{"compound": "CH3-terminated amorphous SiO2 (4.1 Si-CH3 nm⁻²)", "system": "surface Si atom (bonded to 2 O and C, and to F of the adsorbate; 1.9 Å below the adsorbate-free surface's top heavy atom) beside reacted BF3 (split into CH3BF2 (with CH3 from the slab, with no bond to the surface) and F (on Si)), coverage 0.69 per nm²", "method": "r²SCAN+rVV10", "remark": "one small patch, and a learned potential made the glass; other products may be lower", "length of the shortest silicon–oxygen bond [Å]": 1.62, "largest bond length d(Si–O) [Å]": 1.63, "bond distance R(Si–C) [Å]": 1.83, "bond length between surface Si and adsorbate F [Å]": 1.59}
{"compound": "NH2NH adsorbed on the MeCp-precovered Ir(111) surface (1.2 MeCp/nm²)", "system": "1.61 nm² cell", "method": "optB88-vdW//rev-vdW-DF2", "remark": "the same calculation in rev-vdW-DF2 missed its lab check on clean surfaces; the clean surface's cell may differ in width", "coverage-induced change in adsorption energy from the clean surface (positive if weaker) [eV]": 0.33}
{"compound": "m-hafnia", "system": "F interstitial", "method": "DD-RSH-CAM", "remark": "a lower state may be missing; this method missed its lab check", "lowest value of q among the stable charge states [e]": -1}
{"compound": "bare Ge(100), with buckled dimers (p(2×2))", "system": "Al atom (in CH3AlCl; bonded to C and Cl, and to 2 Ge of the surface) of reacted AlMe2Cl (split into CH3AlCl (on Ge) and CH3 (on Ge)), coverage 0.78 per nm²", "method": "PBEsol ΔSCF on r²SCAN+rVV10 geometries", "remark": "its lab check passed, but had no case like this; its calibration, in a metal, may not carry over; other products may be lower", "Al 2p3/2 BE (vs. E_vac of the adsorbate-free surface, one-point calibration to experiment) [eV]": 77.69}
{"compound": "polar orthorhombic (Pca21) Hf0.5Zr0.5O2 with Ga on 6.25% of the cation sites and F on 3.12% of the anion sites", "system": "stress-free, one quasi-random Hf15Zr15Ga2O62F2 cell", "method": "LDA", "remark": "not checked against measurements", "B_VRH [GPa]": 216, "shear modulus (Voigt–Reuss–Hill average) [GPa]": 104}
{"compound": "the reaction CHCHC(O)CHCC* → CCHC(O)CHCC* + H* on Rh(211)", "method": "harmonic transition-state theory on RPBE//rev-vdW-DF2", "log₁₀ of the forward rate constant k_f (s⁻¹) at 200 °C": 6.5, "log₁₀ of the forward rate constant k_f (s⁻¹) at 300 °C": 7.6, "log₁₀ of the forward rate constant k_f (s⁻¹) at 400 °C": 8.4, "log10(k_rev/s⁻¹) at 300 °C, per site at unit coverages": 2.9}
{"compound": "glassy Al2SiO5", "system": "one N2 molecule", "method": "rev-vdW-DF2 on r²SCAN+rVV10 geometries", "remark": "not checked against measurements; a learned potential made the glass; in some cells a lower path may be missing, or counted from a lower form of the glass, or the top is approximate, as no saddle converged", "median percolation barrier for diffusion through 5 glass cells, each measured from its deepest site [eV]": 2.62}
{"compound": "chlorinated α-Al2O3(0001), with 5.1 terminal Cl and 5.1 bridging OH per nm²", "system": "surface Cl atom (bonded to Al; level with the surface's top heavy atom; one of 7 alike)", "method": "r²SCAN on r²SCAN+rVV10 geometries", "ground-state partial charge on Cl from Bader analysis [e]": -0.80, "atoms-in-molecules (AIM) charge on Cl with the core vacancy present and its charge counted [e]": 0.05}
{"compound": "interstitial H near the interface of Al2O3 on GaN(0001)", "system": "4.6 Å into the amorphous Al2O3 from interface 2, the N face, (000-1), of GaN against Al2O3, bonded to 1 O at charge +1, bonded to 1 Al at charge -1", "method": "HSE06", "remark": "one site in one model; its depth differs with its charge; this method missed its lab check; includes rebonding", "ΔQ (+1/-1) [amu^½ Å]": 6.9}
{"compound": "aqueous Si–Si bond cleavage in SiH2(SiH3)-SiH3 (a cluster model of silicon) by H2O with the assistance of HF", "system": "3 further explicit waters, etchant at 1 mol/L, direct path with no adduct", "method": "ωB97M-V/SMD//B3LYP-D4", "remark": "this method missed its lab check", "Gibbs free energy of the reactant complex relative to the separated reactants at 25 °C [kJ/mol]": 29.8, "ΔG‡ relative to separated reactants (Si-O forming, Si-Si breaking, 4 H transfers, 25 °C) [kJ/mol]": 139.7, "relative free energy of the product complex (PC) at 25 °C, with the sum of the isolated reactants set to zero [kJ/mol]": -37.6}
{"compound": "reactant complex of the gas-phase protolysis Al(N(CH3)2)3 + CH3OH → Al(N(CH3)2)2(CH3O) + HN(CH3)2", "system": "singlet", "method": "ωB97X-D3(BJ)", "ΔS(298 K, 1 bar) relative to separated reactants [J/(mol K)]": -145.0, "q_Hirshfeld (first reactant fragment) [e]": -0.27}
{"compound": "gaseous MgI(NH2)", "system": "name: amidoiodomagnesium", "method": "binary-encounter-Bethe (BEB) theory on Hartree-Fock orbitals with an ωB97M-V threshold", "remark": "not checked against measurements", "electron-impact total ionization cross section (TICS) at 70 eV [Å²]": 10.7, "electron-impact total ionization cross section (TICS) at 100 eV [Å²]": 9.89, "electron-impact total ionization cross section (TICS) at 200 eV [Å²]": 7.29, "electron-impact total ionization cross section (TICS) at 500 eV [Å²]": 4.05, "electron-impact total ionization cross section (TICS) at 1000 eV [Å²]": 2.40}
{"compound": "OH- and NH-terminated β-Si3N4(0001) (6.0 OH/nm², 6.0 NH/nm²)", "system": "reaction O-H* + Ru(tmm)(CO)3 → O-Ru(CO)3(tmm·H)* (Ru(tmm)(CO)3 = tricarbonyl(trimethylenemethane)ruthenium) at a full inhibitor layer of (dimethylamino)trimethylsilane (bound by SiMe3(NMe2) + H* → SiC3H9* + C2H7N; 2.0 per nm²), less one molecule per cell,, 1.50 nm² cell, gas at 10 Pa", "method": "transition-state theory on HSE06-D3(BJ)//r²SCAN+rVV10", "remark": "not checked against measurements; the product can fall back, so it assumes a further step that takes 1 s; the slab has a lower form; with estimated vibrations", "log10 of the site-normalised net rate (s⁻¹) at 150 °C, parallel reactions not considered": -9.9, "log10 of the site-normalised net rate (s⁻¹) at 250 °C, parallel reactions not considered": -9.8, "log10 of the site-normalised net rate (s⁻¹) at 350 °C, parallel reactions not considered": -10.5}
{"compound": "gaseous Cu(allyl)", "system": "name: (allyl)copper", "method": "CCSD(T)//ωB97X-D3(BJ)", "remark": "not checked against measurements", "vertical ionization potential [eV]": 7.94, "IE_ad [eV]": 7.33, "EA_v [eV]": 0.57, "AEA with rearrangement upon electron attachment [eV]": 0.62, "anion vertical detachment energy (after anion rearrangement) [eV]": 0.68}
{"compound": "Mo substituting for Al at the Σ5 (310)[001] symmetric tilt grain boundary in RhAl with the CsCl structure", "system": "one solute atom per 0.84 nm²", "method": "RPBE", "remark": "not checked against measurements", "solute-induced change in the work of separation per solute atom in the Rice-Wang model, solute staying where cleavage leaves it (negative = embrittling) [eV]": 0.60}
{"compound": "amorphous In-Ga mixed oxide with a molar In-to-Ga ratio of 1:2", "system": "O atom (bonded to 3 Ga at 1.85 to 1.96 Å), defect-free, quenched sample 2", "method": "LAK on r²SCAN geometries", "remark": "such values missed their lab check; a learned potential made the glass", "¹⁷O quadrupolar coupling constant C_Q [MHz]": 4.62}